Compound, System, Functional, Remark, Result
"Al,H-codoped monoclinic ZrO2 (P21/c) with Al on 3.12% of cation sites and H on 1.56% of anion sites", "zero stress, one Zr31AlO63H special quasirandom structure (SQS)", r²SCAN, -, mean static permittivity (at fixed strain) 19.5; lowest principal static permittivity (at fixed strain) 16.2; middle principal static permittivity (at fixed strain) 20.4; highest principal static permittivity (at fixed strain) 21.8
polar orthorhombic (Pca21) Hf0.25Zr0.75O2 with Ti on 3.12% of the cation sites, "stress-free, one quasi-random Zr24Hf7TiO64 cell", HSE, -, mean static permittivity (at fixed strain) 25.0; static permittivity along the long axis a (at fixed strain) 21.1; static permittivity along b (at fixed strain) 27.0; static permittivity along the polar axis c (at fixed strain) 26.9
"Hf0.5Zr0.5O2:Pr (Pca2₁, 12.5% cation-site substitution, 3.12% of O sites vacant for charge balance)", "zero stress, one Hf14Zr14Pr4O62 special quasirandom structure (SQS)", HSE, -, mean static permittivity (at fixed strain) 24.6; static permittivity along the long axis a (at fixed strain) 21.0; static permittivity along b (at fixed strain) 25.1; static permittivity along the polar axis c (at fixed strain) 27.9
"lanthanum and vanadium co-doped tetragonal-phase HfO2 (P42/nmc), at 3.12% and 3.12% of cation sites, respectively", "zero stress, one Hf30LaVO64 special quasirandom structure (SQS)", LDA, "the same calculation in r2SCAN+rVV10 missed its lab check; the tetragonal cell is distorted, and is tetragonal only on average; linear only in small fields", mean static permittivity (at fixed strain) 35.4; lowest principal static permittivity (at fixed strain) 20.4; middle principal static permittivity (at fixed strain) 35.3; highest principal static permittivity (at fixed strain) 50.6
"magnesium and tungsten co-doped tetragonal-phase Hf0.5Zr0.5O2 (P42/nmc), at 6.25% and 6.25% of cation sites, respectively", "zero stress, one Hf14Zr14Mg2W2O64 special quasirandom structure (SQS)", GGA-PBEsol, "the same calculation in r2SCAN+rVV10 missed its lab check; the tetragonal cell is distorted, and is tetragonal only on average", mean static permittivity (at fixed strain) 42.6; lowest principal static permittivity (at fixed strain) 20.5; middle principal static permittivity (at fixed strain) 48.6; highest principal static permittivity (at fixed strain) 58.7
gadolinium- and titanium-doped Pca2_1 Hf0.5Zr0.5O2 with the two dopants on 6.25% and 3.12% of the cation sites respectively and 1.56% of the O sites vacant for charge compensation, "zero stress, one Zr15Hf14Gd2TiO63 special quasirandom structure (SQS)", HSE, -, mean static permittivity (at fixed strain) 25.6; static permittivity along the long axis a (at fixed strain) 20.4; static permittivity along b (at fixed strain) 25.8; static permittivity along the polar axis c (at fixed strain) 30.8
anatase TiO2 with 1 O replaced by S in a supercell of 16 formula units, "stress-free, space group Pm, the ideal anatase cell's axes a ≤ b, single domain at 0 K and fixed strain", LDA, "the same calculation in r2SCAN+rVV10 missed its lab check; functionals give different space groups; the cell is polar, so this may be a frozen ferroelectric's response", mean static permittivity 52.0; static permittivity along a 44.9; static permittivity along b 83.4; static permittivity along c 27.6
monoclinic P21/c Hf0.5Zr0.5O2 co-doped with Ge (6.25%) and Ce (6.25%) on the cation sublattice, "zero stress, one Hf14Zr14Ge2Ce2O64 special quasirandom structure (SQS)", r²SCAN, -, mean static permittivity (at fixed strain) 20.1; lowest principal static permittivity (at fixed strain) 17.2; middle principal static permittivity (at fixed strain) 20.3; highest principal static permittivity (at fixed strain) 23.0
perovskite-phase BaZrO3 with 1 scandium and 1 niobium co-substituted for zirconium in every 8 formula units, "lowest-energy configuration located, stress-free, space-group symmetry C2/m, a_pc ≤ b_pc ≤ c_pc, clamped single domain at 0 K", LDA, the same calculation in r2SCAN+rVV10 missed its lab check, mean static permittivity 57.8; static permittivity along a 52.7; static permittivity along b 60.3; static permittivity along c 60.3
"HfO2:S in the polar Pca21 orthorhombic phase, 6.25% anion-site substitution", "Hf32O60S4 supercell, zero stress", LDA, -, mean static permittivity (at fixed strain) 24.4; static permittivity along the long axis a (at fixed strain) 20.8; static permittivity along b (at fixed strain) 24.5; static permittivity along the polar axis c (at fixed strain) 27.8
Pca2₁ Hf0.75Zr0.25O2 with 3.12% Ti on the cation sites, "zero stress, one Hf23Zr8TiO64 special quasirandom structure (SQS)", HSE, -, mean static permittivity (at fixed strain) 23.1; static permittivity along the long axis a (at fixed strain) 20.0; static permittivity along b (at fixed strain) 25.0; static permittivity along the polar axis c (at fixed strain) 24.2
"yttrium and phosphorus co-doped tetragonal-phase HfO2 (P42/nmc), at 6.25% and 6.25% of cation sites, respectively", "zero stress, one Hf28Y2P2O64 special quasirandom structure (SQS)", r2SCAN+rVV10, "this method missed its lab check; the tetragonal cell is distorted, and is tetragonal only on average", mean static permittivity (at fixed strain) 30.7; lowest principal static permittivity (at fixed strain) 22.0; middle principal static permittivity (at fixed strain) 33.6; highest principal static permittivity (at fixed strain) 36.6
tetragonal (P42/nmc) HfO2 with Y on 12.5% of the cation sites and Mo on 6.25% of the cation sites, "stress-free, one quasi-random Hf26Y4Mo2O64 cell", LDA, "the same calculation in r2SCAN+rVV10 missed its lab check; the tetragonal cell is distorted, and is tetragonal only on average", mean static permittivity (at fixed strain) 28.7; lowest principal static permittivity (at fixed strain) 24.4; middle principal static permittivity (at fixed strain) 29.4; highest principal static permittivity (at fixed strain) 32.5
calcium-doped tetragonal ZrO2 (space group P42/nmc) with Ca on 6.25% of its cation sites and compensating vacancies on 3.12% of its O sites, "epitaxially strained to the (001) plane of the polar phase at +2% biaxial strain, in its own lowest-energy orientation, single Zr30Ca2O62 SQS", r2SCAN+rVV10, "this method missed its lab check; the tetragonal cell is distorted, and is tetragonal only on average", "mean static permittivity (at fixed strain) 34.1; static permittivity normal to the film (at fixed strain, with its fourfold axis in the film's plane) 34.4; lowest principal static permittivity (at fixed strain) 29.0; middle principal static permittivity (at fixed strain) 31.9; highest principal static permittivity (at fixed strain) 41.4"
tetragonal (P42/nmc) HfO2 with Y on 12.5% of the cation sites and compensating vacancies on 3.12% of the O sites, "clamped to the polar phase's (001) plane at -2% biaxial strain, in its own lowest orientation, one quasi-random Hf28Y4O62 cell", LDA, "the same calculation in r2SCAN+rVV10 missed its lab check; the tetragonal cell is distorted, and is tetragonal only on average", "mean static permittivity (at fixed strain) 28.0; static permittivity normal to the film (at fixed strain, with its fourfold axis along the film's normal) 26.8; lowest principal static permittivity (at fixed strain) 25.4; middle principal static permittivity (at fixed strain) 27.4; highest principal static permittivity (at fixed strain) 31.1"
polar Pca2₁ phase of Hf0.5Zr0.5O2 with 3.12 cat.% Sc and H on 1.56% of anion sites, "zero stress, one Zr16Hf15ScO63H special quasirandom structure (SQS)", HSE, -, mean static permittivity (at fixed strain) 22.5; static permittivity along the long axis a (at fixed strain) 19.5; static permittivity along b (at fixed strain) 24.1; static permittivity along the polar axis c (at fixed strain) 23.8